Simulation summary

## KBeVTe3 in P21/m
r2SCAN+rVV10 results
occupation n_3p per K atom: 6.0
occupied K 3p band centre relative to the VBM: -14.58 eV
occupation n_3d per V atom: 3.8
occupied V 3d band centre relative to the VBM: -1.48 eV
occupation n_5s per Te atom: 1.7
occupied Te 5s band centre relative to the VBM: -11.11 eV

## Zr₃PdAl₃Ge₂ in P6̄2m
r²SCAN results
occupation n_4d per Zr atom: 3.2
normalized first moment of the occupied Zr 4d projected density of states about EF: -2.38 eV
occupation n_4d per Pd atom: 9.3
normalized first moment of the occupied Pd 4d projected density of states about EF: -4.64 eV
occupation n_3p per Al atom: 2.2
normalized first moment of the occupied Al 3p projected density of states about EF: -3.90 eV

## Sr₂AgZn₃ in Imm2
r²SCAN results
occupation n_4d per Ag atom: 9.9
normalized first moment of the occupied Ag 4d projected density of states about EF: -5.03 eV
occupation n_3d per Zn atom: 10
normalized first moment of the occupied Zn 3d projected density of states about EF: -7.37 eV

## LaH(CN2) in P21/m
r²SCAN results
occupation n_2p per N atom: 3.8
occupied N 2p band centre relative to the VBM: -3.22 eV
occupation n_1s per H atom: 1.2
occupied H 1s band centre relative to the VBM: -1.18 eV

## V₂CuGa in P4/mmm
r²SCAN results
occupation n_4p per Ga atom: 2.7
normalized first moment of the occupied Ga 4p projected density of states about EF: -3.19 eV

## La₂CuGe₃ in Pmm2
r²SCAN results
occupation n_5d per La atom: 2.2
normalized first moment of the occupied La 5d projected density of states about EF: -2.29 eV
occupation n_4f per La atom: 0.2
normalized first moment of the occupied La 4f projected density of states about EF: -1.87 eV
occupation n_3d per Cu atom: 9.7
normalized first moment of the occupied Cu 3d projected density of states about EF: -3.52 eV

## MnPd₂F₈ in C2/c
r2SCAN+U results
occupation n_3d per Mn atom: 4.8
occupied Mn 3d band centre relative to the VBM: -3.72 eV
occupation n_4d per Pd atom: 8.1
occupied Pd 4d band centre relative to the VBM: -2.82 eV
occupation n_2p per F atom: 5.6
occupied F 2p band centre relative to the VBM: -4.09 eV

## GdCo₉Si₂ in I4₁/amd
r²SCAN results
occupation n_3p per Si atom: 3.2
normalized first moment of the occupied Si 3p projected density of states about EF: -4.78 eV

## Rb₂Zn(H₂P₂O₇)₂·2H₂O in P1̄
r²SCAN results
occupation n_3p per P atom: 1.1
occupied P 3p band centre relative to the VBM: -5.22 eV
occupation n_2p per O atom: 5.1
occupied O 2p band centre relative to the VBM: -2.90 eV

## K3IBr6 in P21/c
r2SCAN+rVV10 results
occupation n_3p per K atom: 6.0
occupied K 3p band centre relative to the VBM: -12.12 eV
occupation n_5p per I atom: 4.2
occupation n_4p per Br atom: 5.5
occupied Br 4p band centre relative to the VBM: -1.36 eV

## Cu3Au2Ga2 in C2/m
r²SCAN results
occupation n_4p per Ga atom: 2.6
normalized first moment of the occupied Ga 4p projected density of states about EF: -4.30 eV

## YZr2Co3 in P4/mmm
r²SCAN results
occupation n_4d per Y atom: 2.3
normalized first moment of the occupied Y 4d projected density of states about EF: -1.95 eV
occupation n_4d per Zr atom: 3.2
normalized first moment of the occupied Zr 4d projected density of states about EF: -2.33 eV
occupation n_3d per Co atom: 7.8
normalized first moment of the occupied Co 3d projected density of states about EF: -2.17 eV